Calculated properties

harmonic transition-state theory on optB88-vdW//rev-vdW-DF2 gives Ir(CH2CHCH2)* → Ir* + CH2CHCH2* on the Ir(211) surface (remark: the same calculation in rev-vdW-DF2 missed its lab check on barriers) a base-10 logarithm of the forward reaction rate constant in s⁻¹ at 200 °C of 1.8, a base-10 logarithm of the forward reaction rate constant in s⁻¹ at 300 °C of 3.7, a base-10 logarithm of the forward reaction rate constant in s⁻¹ at 400 °C of 5.0 and a log10 of the reverse rate constant in s⁻¹ at 300 °C, per site at unit coverages of 1.8.